DFT results

r2SCAN+rVV10 predicts that one CO2 molecule in densified a-SiO2 (diffusion bottleneck in a single cell, Si9O9 ring, centred 1.87 Å from the closest atom of the pristine glass, closest O···O contact 2.25 Å) (remark: not checked against measurements; the glass is a bond-switching model) has a gas permeation barrier, taken as the maximum insertion energy along the easiest path through the glass with respect to the free gas of 2.47 eV, an E_TS − E_min for diffusion (TS: highest point of the easiest path through the glass, min: lowest-energy site) of 2.27 eV and a ΔZPE (permeation barrier) of 0.06 eV.
DFT-r2SCAN predicts that a Zn atom (bonded to 4 O; 3.38 Å from the defect) at interstitial H (charge +1; as a hydroxyl; nearest metals Ga at 2.4 Å, Zn at 2.5 Å, Zn at 2.6 Å, Zn at 3.1 Å and Ga at 3.2 Å) in non-crystalline In–Ga–Zn oxide with [In]:[Ga]:[Zn] = 5:1:3 (remark: not checked against measurements; a learned potential made the glass; includes a lasting rearrangement of the glass; without the cell's charged background, about 0.2 eV higher per unit of positive charge; with the core hole its sign may differ) has a Zn 1s binding energy shift in the initial-state approximation, relative to the Zn mean in the pristine film of 0.19 eV and a Zn 1s binding energy shift without final-state effects, relative to the same atom in the absence of the defect of -0.05 eV.
scalar-relativistic MP2 gives an isolated pair of neutral Be and Au atoms (lowest electronic state found, head-on collision, by centre-of-mass energy) (remark: not checked against measurements) a distance of closest approach r_0 at E = 1000 eV of 0.3972 angstrom and a distance of closest approach r_0 at E = 3000 eV of 0.254 angstrom.
r2SCAN+rVV10 predicts that the removal of one surface atom as AlCl3(g) on initially bare RuAl(110), after adsorbing 4.0 Cl per nm² (1.00 nm² cell) (remark: not checked against measurements; an upper bound; r2SCAN+rVV10's magnetism here may be an artefact) has an energy required for removal at the least strongly held site found, any ligands being taken from the surface of 4.82 eV.
DFT-HSE06 gives Sc on Ca's site in CaF2 (Fm-3m) (remark: this method missed its lab check on levels) a FWHM at 300 K of the luminescence from hole capture by a centre of charge 0 of 0.82 eV.
DFT-r2SCAN predicts that an O atom (bonded to 1 In, 1 Ga and 2 Zn; 3.17 Å from the defect) at an O vacancy holding one H (charge -1; as H on metal; the missing O was bonded to 2 In and 1 Zn; nearest metals In at 1.6 Å, In at 1.8 Å, Zn at 2.2 Å, Zn at 2.6 Å and In at 3.4 Å) in low-density a-InGaZnO4 (ρ = 5.24 g/cm³) (remark: not checked against measurements; a learned potential made the glass; metals trap two of the electrons, and in HSE06 such forms are almost never as stable as charge +1; without the cell's charged background, about 0.2 eV higher per unit of positive charge; with the core hole its sign may differ) has an O 1s binding energy shift in the initial-state approximation, relative to the O mean in the pristine film of 0.11 eV and an O 1s binding energy shift without final-state effects, relative to the same atom in the absence of the defect of 0.56 eV.
rev-vdW-DF2 predicts that the reaction Ti(CH3CH(CH2)CH3)Br3* + H* → TiBr3* + CH3CH(CH3)CH3* on Al-terminated Al3Ti(110) (remark: this method missed its lab check) has an activation energy E_a (reference: reactants adsorbed separately) of 0.82 eV.
PBEsol ΔSCF on r2SCAN geometries predicts that a vacancy of O in rutile TiO2 (P42/mnm) (charge +2, atom: Ti with 5 O at 1.78 to 1.93 Å, 2.3 Å from the defect) (remark: such values missed their lab check, which had only other elements) has a change in titanium 2p binding energy from its perfect-crystal value of -0.28 eV.
ωB97X-D3(BJ) predicts that gaseous MoO2Cl(OEt)⁺ (doublet, cation of: chloro(ethoxo)dioxomolybdenum) (remark: the ion is at best metastable) has a largest ∠O–Mo–O of 107 °.
CCSD(T)//ωB97X-D3(BJ) gives electron-impact ion-pair formation from gas-phase YH2(NH2) giving YH(NH2)⁺ and H⁻ (remark: not checked against measurements) a 0 K thermochemical threshold energy of 8.16 eV.
a collision-limit estimate on ωB97M(2)//PBE0-D3(BJ) predicts that the gas-phase reaction AlEtCl2 → AlCl2 + Et (remark: not checked against measurements) has a log10(k∞,max/s⁻¹) at 200 °C of -17.2, a log10(k∞,max/s⁻¹) at 300 °C of -10.8 and a log10(k∞,max/s⁻¹) at 400 °C of -6.4.
HISS gives a Sn substitutional paired with H at an interstitial site in Ge (total magnetization (μB): 0 for q = +1, 1 for q = 0, metastable minimum for q = +1) (remark: one charge is never the lowest (negative U); the pair isn't bound at some charges; one charge would lose its carrier to a band; such barriers missed their lab check, and real ones can be far lower) an E_b (Marcus), electron capture, q = +1 of 2.14 eV, a classical hole-capture energy barrier from the crossing of the configuration-coordinate curves, initial charge 0 of 0.04 eV and a Marcus barrier for hole capture in charge state 0 of 0.04 eV.
ωB97M(2)//PBE0-D3(BJ) predicts that the gas-phase reaction NiBr2 + H2 → NiHBr + HBr (remark: not checked against measurements; the saddle lies below the separated products; oxidative addition wasn't searched) has an apparent enthalpy barrier of the single step at 298 K, relative to infinitely separated reactants of 126.1 kJ mol⁻¹.
r2SCAN + a Boltzmann size-effect model predicts that Cu2YSi2 (I4/mmm) (J ⟂ [1-10] within the (110) surface plane, single crystal, Fuchs-Sondheimer-type diffuse surfaces with p = 0) (remark: not checked against measurements; its bulk resistivity comes from a calculation that missed its lab check) has a thin-film resistivity at 295 K and 5 nm thickness of 21.9 μΩ cm, a thin-film resistivity at 295 K and 10 nm thickness of 16.2 μΩ cm and a thin-film resistivity at 295 K and 20 nm thickness of 12.9 μΩ cm.
rev-vdW-DF2 predicts that CH3O* → CH3* + O* on Ru(10-15) has a transition-state C–O bond length for the bond being broken of 1.87 angstrom, a modulus of the imaginary harmonic frequency of the transition structure on a rigid slab of 661 cm-1, a transition-state net Bader charge of the adsorbate of -0.58 e and a change in forward activation energy on including zero-point energy of -0.11 eV.
DD-r2SCAN gives As substituting for Ge paired with H at an interstitial site in tetragonal GeO2 (minimum-energy configuration at every charge state) (remark: the pair may not be bound; not checked against measurements) an Ω_rel for q = +2 with E_F at the valence-band maximum of 2.8 Å^3, a ΔV_rel (q = +2, E_F = E_C) of 19.5 Å^3, a dE_f/dε_∥ ((001) biaxial strain, tension positive, charge state +2, E_F = E_VBM) of -91 meV/%, a dE_f/dε for uniaxial stress ∥ [100] (ε > 0 in tension, q = +2, E_F = E_VBM, min. over orientations) of -64 meV/% and an upper limit over orientations of the formation energy vs. tensile strain slope, uniaxial stress along [100], charge +2, Fermi energy at the valence band edge of 16 meV/%.
transition-state theory on rev-vdW-DF2//r2SCAN+rVV10 (no better than guessing on published processes) gives the initial uptake of MoCl5 with no inhibitor on amorphous Si3N4 surface with 4.3 NH2 and 4.3 NH groups per nm², as against an amorphous SiO2 surface with 4.1 OH groups per nm² (precursor pressure of 10 Pa) (remark: this method missed its lab check on sticking probabilities; first steps on ideal surfaces, not a film's selectivity; one patch of a glass that a learned potential made; the limits are for a further step that takes 1 s or no time; the slab has a lower form; this approach missed its lab check on selectivity; uptake on Si3N4 may be too high; uptake on SiO2 may be too low) a lower-bound estimate of the decadic logarithm of the uptake-rate ratio of Si3N4 to SiO2 at 550 °C of 1.5 and an upper limit of lg(R_Si3N4/R_SiO2) at T = 550 °C of 2.5.
HISS predicts that O vacancy in the vicinity of the a-InGaZnO4/a-HfO2 interface (6.3 Å into the amorphous InGaZnO4 from interface 1, total charge +2, reaction: H in the O vacancy + H on a nearby anion → the vacancy + H2) (remark: one path at one site in one model; the H2 is bound to the site; a doubtful saddle; no saddle lies above both ends; not checked against measurements) has an activation energy of the forward reaction of 1.59 eV.
scalar-relativistic ωB97M-V predicts that a pair of neutral K and Ti atoms in vacuum (ΔE = E_pair − ΣE_atom, lowest electronic state identified) (remark: not checked against measurements) has an E_int at R = 0.2 Å of 8079.8 eV, an E_int at R = 0.25 Å of 5157.4 eV, an E_int at R = 0.3 Å of 3393.1 eV, an E_int at R = 0.35 Å of 2324.0 eV, an E_int at R = 0.4 Å of 1641.7 eV and an E_int at R = 0.45 Å of 1190.4 eV.
HSE06 on r2SCAN geometries gives an O atom (bonded to 3 In and 1 Zn at 2.03 to 2.18 Å) in amorphous indium zinc oxide with an atomic In:Zn ratio of 5:1 (quenched structure 2, no defects) (remark: such values missed their lab check; a learned potential made the glass) a ¹⁷O quadrupolar coupling constant C_Q of -1.51 MHz.
r2SCAN + T-matrix and Boltzmann transport predicts that Co on Ga's site in beta-Ga2O3 (C2/m) (octahedral Ga site, neutral, averaged over directions) (remark: this method missed its lab check) has a defect concentration for a 10% reduction in lattice thermal conductivity at 300 K of 3.1e+20 cm⁻³.
r2SCAN+rVV10 predicts that the etch step (*Si)2(*SiF)GeF → the surface without it + GeF2(g) (GeF2 leaving, with its neighbour's F) on 2×1-reconstructed Si0.5Ge0.5(100) surface, one F per dimer atom (initial bond lengths at one Ge site: Ge–F 1.74 Å, Ge–Si 2.40, 2.41, 2.46 Å, cell area 1.22 nm²) (remark: this method missed its lab check on desorption; for the first to leave a perfect terrace; one random arrangement of the alloy; other bonds change too) has an E_rxn to the isolated products of 4.39 eV.
transition-state theory on RPBE//r2SCAN+rVV10 predicts that the etch step *AlBr2 + *Br → AlBr3(g) (the Al is an adatom, and takes Br from the terrace) on Al(111) with 0.9 Br per nm² on its terrace (1.10 nm² cell) (remark: not checked against measurements; the products lie above the transition state) has a log10 of the rate constant for crossing the barrier from the initial state, in s⁻¹, at 25 °C of 11.6, a log10 of the rate constant for crossing the barrier from the initial state, in s⁻¹, at 250 °C of 12.0 and a log10 of the rate constant for crossing the barrier from the initial state, in s⁻¹, at 600 °C of 12.2.
rev-vdW-DF2 gives the elementary step HN(CH3)2* → CH3NHCH2* + H* on the Si-terminated (011) surface of MnP-type RhSi (axes b < a < c) a transition-state C–H bond length for the bond being broken of 1.62 angstrom, a modulus of the imaginary harmonic frequency of the transition structure on a rigid slab of 916 cm-1, a transition-state net Bader charge of the adsorbate of -0.17 e and a change in forward activation energy on including zero-point energy of -0.18 eV.
rev-vdW-DF2//PBE0-D3(BJ) predicts that the gas-phase reaction Ru(dmbd)(CO)3 → Ru(CO)3 + dmbd (dmbd: 2,3-dimethylbutadiene) (remark: not checked against measurements) has a reaction enthalpy Δ_rH at T = 298 K of 266.9 kJ mol⁻¹.
DFT-r2SCAN predicts that Mg at the Cu/TaN coincidence phase boundary, (111) plane of Cu against the N-terminated (0001) plane of WC-type TaN (one solute per 0.66 nm² of interface, lattice-matched at 4:3 surface cells with a 30° twist, mismatch strain of -0.6% and -0.6% taken up by TaN) (remark: not checked against measurements; an idealized interface, with no sites tried inside the TaN; the fracture surfaces are metastable) has a free-surface segregation energy of a solute from a substitutional site in bulk Cu to the TaN fracture surface (negative if bound) of -2.27 eV.
r2SCAN+rVV10 predicts that a C atom (bonded to 3 H and B; C-B 1.62 Å; one of 2 alike) of intact adsorbed BMe3 on amorphous Al2O3 surface at a coverage of 7.2 OH per nm² (adsorbate coverage of 0.90 per nm²) (remark: one small patch, and a learned potential made the glass; the surface is metastable, as it has a lower form) has a distance from C to its nearest bonded H neighbour of 1.09 angstrom, a max. C-H bond distance of 1.10 angstrom and a Δz above the uppermost heavy atom of the adsorbate-free surface of 0.5 angstrom.
binary-encounter-Bethe (BEB) theory on Hartree-Fock orbitals with an ωB97M-V threshold gives gaseous SiHCl3 (name: trichlorosilane (TCS)) (remark: not checked against measurements) an electron impact energy at maximum σ_ion of 71 eV.
DFT-PBEsol gives nickel atoms randomly occupying aluminum lattice sites in AlNi (Pm-3m) (24% of Al sites, equivalent to 11.8 per 100 total lattice sites) (remark: a cell changed shape, which a film might not allow) an electronic density of states at the Fermi energy, N(E_F) of 0.61 states/(eV atom).
r2SCAN on PBEsol geometries predicts that aluminum atoms randomly occupying tantalum lattice sites in Ta2N (P-3m1) (5% of Ta sites, equivalent to 3.0 per 100 total lattice sites) has an electronic density of states at the Fermi energy, N(E_F) of 0.36 states/(eV atom).
a collision-limit estimate on CCSD(T)//PBE0-D3(BJ) predicts that the gas-phase reaction GaHBr2 → GaBr2 + H (remark: not checked against measurements) has a log10(k∞,max/s⁻¹) at 200 °C of -18.8, a log10(k∞,max/s⁻¹) at 300 °C of -12.6 and a log10(k∞,max/s⁻¹) at 400 °C of -8.3.
rev-vdW-DF2 gives an adlayer of OH on Cu(111) (0.9 nm² cell) an eΦ at an adsorbate coverage of 8.9 per nm² of 5.32 eV, an adsorbate Bader charge, averaged over the adlayer, at 8.9 adsorbates/nm² of -0.52 e, an eΦ at an adsorbate coverage of 13.3 per nm² of 5.64 eV, an adsorbate Bader charge, averaged over the adlayer, at 13.3 adsorbates/nm² of -0.51 e, an eΦ at an adsorbate coverage of 14.4 per nm² of 5.92 eV and an adsorbate Bader charge, averaged over the adlayer, at 14.4 adsorbates/nm² of -0.50 e.